r2SCAN+rVV10 gives amorphous As39Ge24Se37 (remark: a learned potential made the glass; this method failed its lab check; its conductivities tend to be low) a Allen-Feldman thermal conductivity (600 K) of 0.170 W/(m K).